Relaxed structures from a DFT study of these cases:
- interstitial P in TaN (P-6m2); P takes a site of N and pushes that atom out
- a neutral N vacancy in TaN (P-6m2)
- P trapped at a vacancy of N in TaN (P-6m2)
- a neutral Ta vacancy in TaN (P-6m2)
- P trapped at a vacancy of Ta in TaN (P-6m2)
- P migration by the interstitial mechanism in TaN (P-6m2); at rest P takes a site of N and pushes that atom out

They can include metastable forms, forms that only their symmetry keeps from distorting, and reference structures, such as a clean host or a free molecule. Many lattices were held, and may come from another functional. Learned potentials proposed many of the starting structures, and made any amorphous part.

A supercell (64 N, 1 P and 64 Ta atoms), relaxed in r2SCAN:
129
Lattice="0 0 -11.5559 5.8809 -10.1861 0 -5.8809 -10.1861 0" pbc="T T T"
N 4.413 -11.182 -10.221
N 2.815 -8.415 -10.22
P 0.001 -18.675 -10.121
N -1.505 -16.064 -10.129
N 1.491 -16.11 -10.109
N -2.936 -13.58 -10.122
N -0.001 -13.579 -10.117
N 2.935 -13.593 -10.116
N -4.371 -11.1 -10.13
N 1.446 -11.051 -10.134
N -1.467 -11.038 -10.118
N -2.913 -8.481 -10.108
N -0.012 -8.488 -10.117
N -1.471 -5.943 -10.113
N 1.447 -5.929 -10.117
N 0 -3.423 -10.117
Ta 0.01 -15.252 -8.664
Ta -1.464 -12.729 -8.667
Ta 1.463 -12.743 -8.668
Ta -2.911 -10.194 -8.664
Ta -0.012 -10.188 -8.668
Ta 2.855 -10.233 -8.674
N 4.471 -9.306 -8.727
Ta -1.462 -7.64 -8.664
Ta 1.448 -7.634 -8.671
Ta -2.936 -5.087 -8.664
Ta -0.012 -5.1 -8.666
Ta 2.91 -5.053 -8.667
Ta -1.476 -2.568 -8.671
Ta 1.491 -2.595 -8.667
Ta -1.568 -17.63 -8.626
Ta -5.758 -10.371 -8.627
Ta -4.358 -7.611 -8.591
N -1.47 -16.064 -7.178
N 1.478 -16.102 -7.201
N -2.935 -13.58 -7.21
N 0.001 -13.575 -7.218
N 2.939 -13.587 -7.219
N -4.354 -11.068 -7.178
N 1.446 -11.05 -7.206
N -1.463 -11.039 -7.218
N -2.913 -8.496 -7.201
N -0.005 -8.488 -7.218
N -1.471 -5.943 -7.215
N 1.456 -5.933 -7.216
N 0.001 -3.413 -7.217
N 0.109 -18.612 -7.076
N 4.411 -11.137 -7.134
N 2.853 -8.438 -7.135
Ta -1.463 -17.821 -5.769
Ta -2.943 -15.27 -5.768
Ta 0.002 -15.266 -5.766
Ta -4.404 -12.74 -5.768
Ta -1.466 -12.731 -5.773
Ta 1.468 -12.732 -5.774
Ta -5.872 -10.183 -5.769
Ta -2.927 -10.193 -5.766
Ta 0 -10.189 -5.774
Ta 2.942 -10.186 -5.782
Ta -1.466 -7.64 -5.771
Ta 1.456 -7.633 -5.765
Ta -2.938 -5.09 -5.771
Ta -0.002 -5.095 -5.776
Ta -1.47 -2.563 -5.765
Ta -4.39 -7.629 -5.736
N 0.003 -18.673 -4.325
N -1.471 -16.12 -4.33
N 1.47 -16.114 -4.32
N -2.937 -13.58 -4.331
N 0 -13.577 -4.33
N 2.934 -13.583 -4.329
N -4.403 -11.04 -4.33
N -1.466 -11.038 -4.33
N 1.47 -11.036 -4.335
N 4.407 -11.039 -4.335
N -2.928 -8.496 -4.32
N -0.003 -8.494 -4.328
N 2.936 -8.491 -4.335
N -1.471 -5.943 -4.33
N 1.469 -5.937 -4.329
N 0.004 -3.4 -4.329
Ta -0.002 -15.273 -2.89
Ta 2.939 -15.278 -2.891
Ta -1.469 -12.732 -2.889
Ta 1.469 -12.732 -2.891
Ta -2.935 -10.192 -2.891
Ta 0 -10.188 -2.891
Ta 2.935 -10.189 -2.898
Ta -4.412 -7.641 -2.892
Ta -1.47 -7.643 -2.891
Ta 1.465 -7.64 -2.897
Ta 4.41 -7.64 -2.901
Ta -0.002 -5.095 -2.893
Ta 2.938 -5.09 -2.894
Ta -1.473 -2.552 -2.897
Ta 1.472 -2.551 -2.894
Ta 0 -0.001 -2.901
N -0.006 -18.679 -1.484
N -1.475 -16.105 -1.466
N 1.465 -16.105 -1.464
N -2.938 -13.581 -1.453
N 2.93 -13.587 -1.458
N -4.393 -11.052 -1.466
N 4.392 -11.052 -1.471
N -2.922 -8.505 -1.464
N -0.009 -8.496 -1.459
N 2.916 -8.497 -1.471
N -1.472 -5.944 -1.453
N 1.462 -5.935 -1.461
N 0.002 -3.407 -1.461
N -0.002 -13.581 -1.445
N -1.47 -11.038 -1.445
N 1.467 -11.037 -1.448
Ta -4.337 -7.598 -0.055
Ta 4.317 -7.598 -0.052
Ta -0.01 -0.103 -0.053
Ta -0.003 -15.276 -0.002
Ta -1.468 -12.732 -0.005
Ta 1.463 -12.735 -0.007
Ta -2.939 -10.191 -0.003
Ta -0.005 -10.192 -0.007
Ta 2.935 -10.19 -0.006
Ta -1.466 -7.642 -0.002
Ta 1.429 -7.629 -0.024
Ta -2.939 -5.089 -0.002
Ta -0.007 -5.098 -0.007
Ta 2.927 -5.075 -0.011
Ta -1.48 -2.588 -0.024
Ta 1.48 -2.569 -0.011

A supercell (64 N, 1 P and 64 Ta atoms), relaxed in r2SCAN:
129
Lattice="0 0 -11.5559 5.8809 -10.1861 0 -5.8809 -10.1861 0" pbc="T T T"
N 4.399 -11.038 -10.763
P -0.008 -18.72 -10.112
N -1.498 -16.105 -10.112
N 1.491 -16.113 -10.112
N -2.935 -13.584 -10.112
N -0.002 -13.587 -10.112
N 2.959 -13.571 -10.112
N -4.412 -11.06 -10.112
N -1.471 -11.039 -10.112
N 1.482 -11.021 -10.112
N -2.907 -8.477 -10.112
N -0.007 -8.488 -10.112
N 2.897 -8.484 -10.112
N -1.465 -5.943 -10.112
N 1.46 -5.934 -10.112
N -0.018 -3.397 -10.112
N 4.399 -11.038 -9.461
Ta 0 -15.277 -8.668
Ta -1.468 -12.734 -8.667
Ta 1.468 -12.731 -8.663
Ta -2.926 -10.192 -8.667
Ta -0.011 -10.19 -8.668
Ta -1.459 -7.639 -8.664
Ta 1.446 -7.629 -8.666
Ta -2.939 -5.09 -8.667
Ta 0.003 -5.1 -8.666
Ta 2.93 -5.08 -8.665
Ta 1.476 -2.559 -8.661
Ta 2.876 -10.157 -8.559
Ta -4.341 -7.599 -8.617
Ta 4.328 -7.592 -8.616
Ta -1.472 -2.621 -8.561
Ta -5.823 -10.242 -8.496
N 0.007 -18.664 -7.157
N -1.473 -16.107 -7.208
N 1.47 -16.112 -7.204
N -2.936 -13.584 -7.22
N -0.001 -13.584 -7.227
N 2.927 -13.599 -7.192
N -4.361 -11.06 -7.169
N -1.468 -11.038 -7.221
N 1.445 -11.04 -7.195
N -2.921 -8.498 -7.202
N -0.006 -8.489 -7.215
N 2.911 -8.476 -7.178
N -1.469 -5.946 -7.215
N 1.465 -5.94 -7.214
N 0.013 -3.418 -7.189
N 4.398 -11.043 -7.104
Ta -1.471 -17.82 -5.763
Ta -0.001 -15.275 -5.776
Ta -4.4 -12.743 -5.77
Ta -1.468 -12.736 -5.778
Ta 1.462 -12.738 -5.774
Ta -2.928 -10.19 -5.77
Ta -0.006 -10.187 -5.774
Ta -4.408 -7.637 -5.764
Ta -1.469 -7.64 -5.775
Ta 1.462 -7.635 -5.771
Ta -2.942 -5.097 -5.772
Ta 0.001 -5.099 -5.774
Ta 2.94 -5.092 -5.775
Ta -5.874 -10.185 -5.735
Ta 2.928 -10.185 -5.747
Ta -1.472 -2.556 -5.748
N 0.002 -18.661 -4.334
N -1.471 -16.121 -4.334
N 1.468 -16.123 -4.334
N -2.935 -13.585 -4.334
N -0.002 -13.583 -4.334
N 2.93 -13.591 -4.334
N -4.39 -11.044 -4.334
N -1.467 -11.041 -4.334
N 1.454 -11.041 -4.334
N 4.403 -11.039 -4.334
N -2.934 -8.491 -4.334
N -0.004 -8.49 -4.334
N 2.931 -8.479 -4.334
N -1.471 -5.945 -4.334
N 1.47 -5.941 -4.334
N 0.007 -3.407 -4.334
Ta -1.471 -17.82 -2.904
Ta -0.001 -15.275 -2.892
Ta -4.4 -12.743 -2.898
Ta -1.468 -12.736 -2.889
Ta 1.462 -12.738 -2.894
Ta -5.874 -10.185 -2.933
Ta -2.928 -10.19 -2.897
Ta -0.006 -10.187 -2.893
Ta 2.928 -10.185 -2.921
Ta -4.408 -7.637 -2.904
Ta -1.469 -7.64 -2.893
Ta 1.462 -7.635 -2.897
Ta -2.942 -5.097 -2.896
Ta 0.001 -5.099 -2.894
Ta 2.94 -5.092 -2.893
Ta -1.472 -2.556 -2.92
N 4.398 -11.043 -1.564
N 0.007 -18.664 -1.511
N -1.473 -16.107 -1.46
N 1.47 -16.112 -1.464
N 2.927 -13.599 -1.476
N -4.361 -11.06 -1.499
N 1.445 -11.04 -1.473
N -2.921 -8.498 -1.465
N -0.006 -8.489 -1.453
N 2.911 -8.476 -1.49
N -1.469 -5.946 -1.453
N 1.465 -5.94 -1.454
N 0.013 -3.418 -1.478
N -2.936 -13.584 -1.448
N -0.001 -13.584 -1.441
N -1.468 -11.038 -1.447
Ta -5.823 -10.242 -0.172
Ta 2.876 -10.157 -0.109
Ta -4.341 -7.599 -0.051
Ta 4.328 -7.592 -0.052
Ta -1.472 -2.621 -0.107
Ta 0 -15.277 0
Ta -1.468 -12.734 -0.001
Ta 1.468 -12.731 -0.005
Ta -2.926 -10.192 0
Ta -0.011 -10.19 0
Ta -1.459 -7.639 -0.004
Ta 1.446 -7.629 -0.002
Ta -2.939 -5.09 -0.001
Ta 0.003 -5.1 -0.002
Ta 2.93 -5.08 -0.002
Ta 1.476 -2.559 -0.007

A supercell (64 N, 1 P and 64 Ta atoms), relaxed in r2SCAN:
129
Lattice="0 0 -11.5559 5.8809 -10.1861 0 -5.8809 -10.1861 0" pbc="T T T"
Ta -1.474 -12.726 -11.552
Ta -0.007 -10.186 -11.552
Ta -2.923 -10.195 -11.52
Ta -1.469 -7.634 -11.545
Ta 1.466 -2.549 -11.545
N -0.38 -18.457 -10.498
N -1.491 -16.098 -10.139
N 1.496 -16.106 -10.118
N -2.921 -13.606 -10.104
N 0.006 -13.581 -10.114
N 2.941 -13.582 -10.117
N 4.404 -11.07 -10.118
N -1.446 -11.049 -10.1
N 1.472 -11.042 -10.114
N 0.03 -8.494 -10.104
N 2.903 -8.487 -10.139
N -1.447 -5.94 -10.111
N 1.469 -5.942 -10.117
N 0.009 -3.417 -10.112
N -4.257 -11.231 -9.997
P -4.923 -9.04 -9.978
N -2.693 -8.524 -9.995
Ta -1.439 -17.843 -8.701
Ta -2.918 -15.301 -8.673
Ta 0.008 -15.285 -8.681
Ta -1.441 -12.755 -8.658
Ta 1.476 -12.736 -8.666
Ta 0.035 -10.2 -8.658
Ta 2.949 -10.19 -8.681
Ta 1.501 -7.648 -8.674
Ta -2.905 -5.061 -8.661
Ta 0.022 -5.105 -8.661
Ta -1.48 -2.593 -8.66
Ta -2.86 -10.233 -8.619
Ta -1.38 -7.635 -8.638
Ta -4.185 -7.506 -8.559
Ta 1.512 -2.626 -8.639
Ta -0.003 -0.262 -8.56
N 0.021 -18.688 -7.194
N -1.451 -16.144 -7.24
N 1.475 -16.074 -7.174
N -2.916 -13.605 -7.208
N 0.009 -13.586 -7.222
N 2.943 -13.584 -7.21
N -4.373 -11.084 -7.176
N -1.442 -11.052 -7.202
N 4.366 -11.067 -7.174
N 1.478 -11.042 -7.222
N -2.879 -8.498 -7.175
N 0.032 -8.497 -7.208
N 2.963 -8.498 -7.24
N 1.49 -5.954 -7.221
N -1.446 -5.935 -7.199
N 0.005 -3.421 -7.199
Ta -1.453 -17.836 -5.805
Ta -2.931 -15.288 -5.784
Ta 0.004 -15.274 -5.782
Ta -4.4 -12.747 -5.757
Ta -1.463 -12.738 -5.769
Ta 1.471 -12.733 -5.776
Ta -5.875 -10.192 -5.761
Ta 0.009 -10.189 -5.769
Ta 2.938 -10.192 -5.782
Ta -4.403 -7.642 -5.761
Ta -1.452 -7.64 -5.757
Ta 1.483 -7.643 -5.784
Ta -2.932 -5.088 -5.768
Ta 0.01 -5.098 -5.771
Ta -1.47 -2.556 -5.769
Ta -2.924 -10.195 -5.748
N -1.472 -16.122 -4.353
N 2.934 -8.49 -4.353
N -0.002 -18.674 -4.346
N 1.469 -16.119 -4.335
N -2.94 -13.58 -4.329
N -0.002 -13.576 -4.335
N 2.937 -13.58 -4.331
N -4.406 -11.037 -4.318
N -1.473 -11.034 -4.318
N 1.464 -11.036 -4.335
N 4.402 -11.039 -4.335
N -2.937 -8.492 -4.318
N -0.002 -8.49 -4.329
N -1.467 -5.942 -4.326
N 1.47 -5.942 -4.338
N 0.002 -3.398 -4.327
Ta 1.46 -17.815 -2.908
Ta -0.012 -15.26 -2.91
Ta 2.939 -15.27 -2.895
Ta -1.48 -12.723 -2.885
Ta 1.462 -12.727 -2.894
Ta 4.403 -12.735 -2.895
Ta -2.953 -10.178 -2.867
Ta -0.013 -10.181 -2.885
Ta 2.919 -10.185 -2.91
Ta 5.867 -10.182 -2.908
Ta -1.482 -7.637 -2.881
Ta 1.45 -7.635 -2.905
Ta 4.393 -7.629 -2.946
Ta -0.006 -5.089 -2.889
Ta 2.926 -5.078 -2.905
Ta 1.462 -2.537 -2.881
N -0.041 -18.652 -1.515
N -1.496 -16.08 -1.501
N 1.461 -16.075 -1.492
N -0.012 -13.563 -1.453
N 2.933 -13.578 -1.453
N 4.36 -11.054 -1.492
N 1.448 -11.034 -1.453
N 2.885 -8.491 -1.501
N 1.451 -5.931 -1.459
N -2.954 -13.565 -1.447
N -4.435 -11.024 -1.418
N -1.492 -11.023 -1.421
N -2.962 -8.473 -1.418
N -0.022 -8.485 -1.447
N -1.476 -5.938 -1.445
N -0.007 -3.393 -1.445
Ta 1.4 -17.682 -0.08
Ta 5.722 -10.198 -0.079
Ta 4.247 -7.546 -0.148
Ta 2.945 -15.264 -0.005
Ta -0.014 -15.235 -0.02
Ta 1.464 -12.728 -0.006
Ta 4.4 -12.745 -0.005
Ta 2.895 -10.196 -0.02
Ta 1.428 -7.631 -0.012
Ta -0.007 -5.089 -0.002
Ta 2.912 -5.06 -0.012

A supercell (64 N, 1 P and 64 Ta atoms), relaxed in r2SCAN:
129
Lattice="0 0 -11.5559 5.8809 -10.1861 0 -5.8809 -10.1861 0" pbc="T T T"
P 0.74 -18.666 -10.112
N -1.474 -16.168 -10.112
N 1.54 -16.041 -10.112
N -2.939 -13.591 -10.112
N -0.006 -13.587 -10.112
N 2.938 -13.573 -10.112
N 4.347 -11.152 -10.112
N -4.428 -11.089 -10.112
N 1.439 -11.051 -10.112
N -1.481 -11.04 -10.112
N 5.117 -8.877 -10.112
N -2.824 -8.472 -10.112
N 0.001 -8.489 -10.112
N 2.808 -8.496 -10.111
N -1.433 -5.924 -10.112
N 1.475 -5.942 -10.112
N 0.008 -3.409 -10.112
Ta -2.932 -15.286 -8.666
Ta 0.014 -15.28 -8.668
Ta -1.475 -12.739 -8.667
Ta 1.456 -12.733 -8.665
Ta -2.928 -10.181 -8.662
Ta -0.011 -10.194 -8.666
Ta 2.894 -10.212 -8.661
Ta -1.422 -7.625 -8.659
Ta 1.453 -7.641 -8.661
Ta -2.906 -5.051 -8.664
Ta 0.017 -5.089 -8.664
Ta -1.484 -2.577 -8.66
Ta 1.473 -2.558 -8.665
Ta 5.8 -10.285 -8.618
Ta 4.353 -7.663 -8.628
Ta -4.224 -7.497 -8.443
N -0.007 -18.681 -7.175
N -1.464 -16.129 -7.216
N 1.466 -16.039 -7.159
N -2.941 -13.584 -7.225
N -0.007 -13.579 -7.226
N 2.94 -13.574 -7.21
N 4.385 -11.058 -7.202
N -4.414 -11.035 -7.227
N -1.478 -11.038 -7.232
N 1.455 -11.04 -7.22
N -2.877 -8.521 -7.167
N 0.006 -8.491 -7.212
N 2.925 -8.492 -7.213
N -1.449 -5.931 -7.207
N 1.477 -5.942 -7.217
N 0.004 -3.399 -7.214
Ta -2.939 -15.279 -5.777
Ta -0.008 -15.264 -5.771
Ta -1.474 -12.733 -5.779
Ta 1.465 -12.728 -5.776
Ta -2.935 -10.194 -5.771
Ta -0.001 -10.187 -5.776
Ta 2.931 -10.188 -5.772
Ta 5.876 -10.187 -5.767
Ta -1.455 -7.638 -5.767
Ta 1.472 -7.64 -5.773
Ta 4.411 -7.642 -5.769
Ta -2.932 -5.079 -5.766
Ta 0.009 -5.09 -5.775
Ta -1.471 -2.547 -5.771
Ta 1.472 -2.548 -5.776
Ta -4.408 -7.635 -5.736
N -0.007 -18.681 -4.334
N -1.471 -16.124 -4.334
N 1.473 -16.107 -4.334
N -2.942 -13.583 -4.334
N -0.005 -13.575 -4.334
N 2.938 -13.573 -4.334
N -4.408 -11.038 -4.334
N -1.471 -11.038 -4.334
N 1.465 -11.035 -4.334
N 4.404 -11.037 -4.334
N -2.923 -8.497 -4.334
N 0.005 -8.492 -4.334
N 2.937 -8.492 -4.334
N -1.459 -5.936 -4.334
N 1.476 -5.942 -4.334
N 0.004 -3.394 -4.334
Ta -2.939 -15.279 -2.891
Ta -0.007 -15.263 -2.896
Ta -1.474 -12.733 -2.889
Ta 1.465 -12.728 -2.892
Ta -2.935 -10.194 -2.896
Ta -0.001 -10.187 -2.891
Ta 2.931 -10.188 -2.895
Ta 5.876 -10.187 -2.901
Ta -4.408 -7.635 -2.931
Ta -1.455 -7.638 -2.901
Ta 1.473 -7.64 -2.895
Ta 4.411 -7.642 -2.899
Ta -2.932 -5.079 -2.902
Ta 0.01 -5.09 -2.892
Ta -1.47 -2.547 -2.897
Ta 1.472 -2.548 -2.892
N -0.006 -18.68 -1.492
N -1.464 -16.128 -1.452
N 1.466 -16.039 -1.509
N 2.94 -13.574 -1.458
N 4.385 -11.058 -1.466
N -2.877 -8.521 -1.501
N 0.006 -8.49 -1.455
N 2.926 -8.492 -1.455
N -1.449 -5.931 -1.46
N 1.477 -5.942 -1.451
N 0.005 -3.399 -1.454
N -2.941 -13.584 -1.443
N -0.007 -13.579 -1.442
N -4.413 -11.036 -1.441
N -1.478 -11.038 -1.436
N 1.455 -11.04 -1.448
Ta -4.224 -7.497 -0.225
Ta -2.932 -15.286 -0.002
Ta 0.014 -15.28 0.001
Ta -1.474 -12.739 -0.001
Ta 1.456 -12.733 -0.003
Ta 5.801 -10.285 -0.05
Ta -2.927 -10.181 -0.007
Ta -0.011 -10.194 -0.002
Ta 2.894 -10.212 -0.006
Ta 4.353 -7.662 -0.04
Ta -1.422 -7.625 -0.009
Ta 1.454 -7.641 -0.006
Ta -2.906 -5.051 -0.004
Ta 0.017 -5.089 -0.004
Ta -1.484 -2.576 -0.008
Ta 1.473 -2.558 -0.003

A supercell (64 N, 1 P and 64 Ta atoms), relaxed in r2SCAN:
129
Lattice="0 0 -11.5559 5.8809 -10.1861 0 -5.8809 -10.1861 0" pbc="T T T"
Ta 1.493 -12.75 -11.555
Ta -1.463 -2.551 -11.551
Ta -0.047 -15.226 -11.535
Ta -5.845 -10.153 -11.523
Ta 4.342 -7.625 -11.535
Ta -2.951 -5.14 -11.522
Ta -3.948 -7.909 -10.568
N -2.369 -8.819 -10.18
N -1.503 -16.11 -10.113
N -2.946 -13.582 -10.113
N 0.001 -13.579 -10.107
N 2.95 -13.6 -10.11
N -1.41 -11.112 -10.123
N 1.504 -11.055 -10.115
N -4.38 -11.042 -10.113
N 4.431 -11.034 -10.11
N 0.096 -8.502 -10.123
N 2.938 -8.491 -10.107
N -1.449 -5.965 -10.113
N 1.467 -5.938 -10.113
N -0.001 -3.395 -10.112
N -0.099 -18.677 -9.986
N 1.423 -16.043 -9.986
Ta -4.412 -12.726 -8.667
Ta -1.47 -12.734 -8.665
Ta 1.481 -12.729 -8.662
Ta -2.901 -10.19 -8.671
Ta 0.03 -10.203 -8.673
Ta 2.943 -10.197 -8.662
Ta -1.448 -7.671 -8.672
Ta 1.471 -7.639 -8.665
Ta -0.007 -5.095 -8.667
Ta 2.917 -5.079 -8.664
Ta -1.465 -2.549 -8.662
Ta 2.929 -15.271 -8.645
Ta -0.041 -15.231 -8.63
Ta 5.868 -10.179 -8.645
Ta 4.348 -7.628 -8.63
Ta 1.259 -17.703 -8.34
N -1.504 -16.109 -7.199
N -2.949 -13.572 -7.221
N -0.006 -13.559 -7.207
N 2.948 -13.573 -7.218
N -4.414 -11.028 -7.22
N -1.465 -11.037 -7.225
N 1.478 -11.04 -7.221
N 4.407 -11.046 -7.218
N -2.95 -8.483 -7.185
N 0.004 -8.492 -7.225
N 2.918 -8.494 -7.207
N -1.478 -5.943 -7.22
N 1.458 -5.94 -7.221
N -0.001 -3.395 -7.223
N -0.103 -18.746 -7.133
N 1.481 -16.003 -7.131
Ta -0.013 -15.256 -5.766
Ta 2.951 -15.259 -5.761
Ta -1.476 -12.724 -5.78
Ta 1.473 -12.725 -5.775
Ta -2.939 -10.186 -5.786
Ta 0.003 -10.187 -5.785
Ta 2.935 -10.192 -5.775
Ta 5.869 -10.204 -5.761
Ta -1.469 -7.64 -5.785
Ta 1.46 -7.639 -5.78
Ta 4.385 -7.639 -5.766
Ta -0.005 -5.089 -5.779
Ta 2.923 -5.083 -5.78
Ta -1.468 -2.547 -5.773
Ta 1.465 -2.544 -5.779
Ta 1.463 -17.82 -5.723
N -0.024 -18.687 -4.337
N -1.494 -16.114 -4.342
N 1.469 -16.101 -4.337
N -2.95 -13.574 -4.338
N -0.002 -13.567 -4.338
N 2.947 -13.58 -4.322
N -4.414 -11.04 -4.334
N -1.461 -11.04 -4.348
N 1.481 -11.042 -4.335
N 4.413 -11.042 -4.322
N -2.907 -8.508 -4.347
N 0.009 -8.495 -4.348
N 2.927 -8.494 -4.339
N -1.467 -5.937 -4.334
N 1.459 -5.938 -4.338
N -0.001 -3.395 -4.33
Ta -4.357 -7.67 -2.983
Ta -0.04 -15.246 -2.932
Ta -1.47 -12.732 -2.9
Ta 1.482 -12.738 -2.889
Ta -2.909 -10.2 -2.91
Ta 0.028 -10.202 -2.907
Ta 2.951 -10.193 -2.889
Ta -1.442 -7.659 -2.91
Ta 1.471 -7.64 -2.9
Ta 4.362 -7.622 -2.932
Ta -2.933 -5.091 -2.897
Ta -0.004 -5.091 -2.889
Ta 2.916 -5.078 -2.898
Ta -1.466 -2.549 -2.882
Ta 1.467 -2.544 -2.889
Ta 0.002 -0.007 -2.897
N -0.108 -18.637 -1.566
N 1.384 -16.053 -1.566
N -2.82 -8.558 -1.578
N -1.522 -16.098 -1.478
N -2.949 -13.579 -1.451
N -1.42 -11.066 -1.478
N 0.052 -8.516 -1.478
N 1.464 -5.936 -1.451
N -0.002 -13.587 -1.448
N 2.946 -13.606 -1.434
N 1.503 -11.054 -1.449
N -4.403 -11.029 -1.444
N 4.434 -11.028 -1.434
N 2.943 -8.484 -1.448
N -1.472 -5.952 -1.444
N -0.004 -3.393 -1.44
P 0.782 -17.428 -0.76
Ta -2.845 -10.274 -0.057
Ta -1.347 -7.678 -0.057
Ta -1.456 -12.751 -0.009
Ta -4.411 -12.73 0.001
Ta 0.062 -10.222 -0.013
Ta 2.967 -10.197 0.001
Ta 1.494 -7.642 -0.009
Ta -0.002 -5.094 0.001
Ta 2.92 -5.081 -0.004

A supercell (63 N, 1 P and 64 Ta atoms), relaxed in r2SCAN:
128
Lattice="0 0 -11.5559 5.8809 -10.1861 0 -5.8809 -10.1861 0" pbc="T T T"
Ta -1.455 -12.731 -11.554
Ta 1.454 -12.731 -11.554
Ta -2.931 -10.174 -11.554
Ta 0 -10.186 -11.554
Ta 2.931 -10.174 -11.554
Ta -1.477 -7.654 -11.554
Ta 1.476 -7.654 -11.554
Ta -4.335 -12.689 -11.501
Ta 4.334 -12.689 -11.502
Ta 0 -5.18 -11.501
N 0 -18.674 -10.114
N -1.469 -16.13 -10.114
N 1.469 -16.13 -10.114
N -2.922 -13.591 -10.094
N 0 -13.584 -10.107
N 2.921 -13.591 -10.094
N -4.409 -11.015 -10.094
N -1.466 -11.034 -10.106
N 1.466 -11.034 -10.106
N 4.409 -11.016 -10.094
N -2.942 -8.489 -10.107
N 0 -8.494 -10.106
N 2.942 -8.489 -10.107
N -1.488 -5.955 -10.094
N 1.487 -5.955 -10.094
N -0.001 -3.397 -10.069
Ta 0 -20.367 -8.664
Ta 1.469 -17.825 -8.667
Ta -2.935 -15.282 -8.664
Ta 0 -15.28 -8.667
Ta 2.935 -15.282 -8.664
Ta -1.467 -12.733 -8.663
Ta 1.467 -12.733 -8.664
Ta -2.939 -10.184 -8.664
Ta 0 -10.186 -8.665
Ta 2.939 -10.184 -8.664
Ta -1.472 -7.642 -8.663
Ta 1.472 -7.642 -8.664
Ta 4.411 -7.639 -8.667
Ta 0 -5.093 -8.655
Ta -1.47 -2.547 -8.655
Ta 1.47 -2.547 -8.655
N 0 -18.673 -7.223
N -1.468 -16.13 -7.223
N 1.468 -16.13 -7.223
N -2.935 -13.585 -7.223
N 0 -13.585 -7.223
N 2.935 -13.585 -7.223
N -4.411 -11.03 -7.223
N -1.469 -11.035 -7.223
N 1.469 -11.035 -7.223
N 4.41 -11.03 -7.223
N -2.942 -8.488 -7.223
N 0 -8.49 -7.223
N 2.942 -8.488 -7.223
N -1.476 -5.946 -7.223
N 1.475 -5.946 -7.223
N 0 -3.396 -7.223
Ta 0 -20.367 -5.782
Ta -2.935 -15.282 -5.782
Ta 0 -15.28 -5.779
Ta 2.935 -15.282 -5.782
Ta -1.467 -12.733 -5.782
Ta 1.467 -12.733 -5.782
Ta -2.939 -10.184 -5.782
Ta 0 -10.186 -5.78
Ta 2.939 -10.184 -5.782
Ta -4.412 -7.639 -5.778
Ta -1.472 -7.642 -5.782
Ta 1.472 -7.642 -5.782
Ta 4.411 -7.639 -5.779
Ta 0 -5.093 -5.79
Ta -1.47 -2.547 -5.791
Ta 1.47 -2.547 -5.79
N -2.921 -13.591 -4.352
N 2.921 -13.591 -4.352
N -4.409 -11.015 -4.351
N 4.409 -11.015 -4.351
N -1.488 -5.955 -4.351
N 1.488 -5.955 -4.351
N 0 -3.396 -4.377
N 0 -18.674 -4.332
N -1.469 -16.13 -4.332
N 1.469 -16.13 -4.332
N 0 -13.584 -4.338
N -1.466 -11.034 -4.34
N 1.466 -11.034 -4.34
N -2.942 -8.489 -4.338
N 0 -8.494 -4.339
N 2.942 -8.489 -4.338
Ta 0 -20.369 -2.889
Ta -1.468 -17.825 -2.89
Ta 1.468 -17.825 -2.89
Ta -2.937 -15.281 -2.889
Ta 0 -15.281 -2.89
Ta 2.937 -15.281 -2.889
Ta -4.334 -12.689 -2.944
Ta -1.454 -12.731 -2.891
Ta 1.454 -12.731 -2.891
Ta 4.334 -12.689 -2.944
Ta -2.931 -10.174 -2.891
Ta 0 -10.186 -2.892
Ta 2.931 -10.174 -2.891
Ta -1.477 -7.654 -2.891
Ta 1.476 -7.654 -2.891
Ta 0 -5.18 -2.944
N 0 -18.676 -1.445
N -1.471 -16.129 -1.445
N 1.471 -16.129 -1.445
N -2.907 -13.569 -1.444
N 0 -13.585 -1.445
N 2.907 -13.569 -1.445
N -4.383 -11.014 -1.445
N -1.461 -11.03 -1.445
N 1.46 -11.03 -1.445
N 4.382 -11.014 -1.445
N -2.942 -8.489 -1.445
N 0 -8.5 -1.445
N 2.942 -8.489 -1.445
N -1.475 -5.978 -1.445
N 1.475 -5.978 -1.445
P 0 -3.396 -1.445
Ta 0 -20.369 -0.001
Ta -1.468 -17.825 0
Ta 1.468 -17.825 0
Ta -2.938 -15.281 -0.001
Ta 0 -15.281 0
Ta 2.937 -15.281 -0.001
